Computed values

Li3Ti4O9 (P1) (no spin) was studied in r²SCAN, where its theoretical bandgap energy equals 0.00 eV.

Within r²SCAN, Mn2HfIn (Fm-3m) is found to have a maximum local moment m_max of 3.55 μ_B, a saturation magnetisation μ_0M_s of 1.02 T, a magnitude of the spin polarisation P at the Fermi energy of 34 % and an E(lowest non-FM order) − E(FM) of 56 meV per magnetic atom.

Mn7O6Br2 (P-4m2) was studied in r²SCAN+U, where its magnetisation with non-collinear order allowed equals 0.11 T and its stabilization energy of the lowest collinear or noncollinear state relative to the ferromagnet equals 159 meV per magnetic atom.

Within r²SCAN+rVV10, rucklidgeite (PbBi2Te4) is found to have a theoretical smallest valence-to-conduction band separation at the same k-point of 0.78 eV.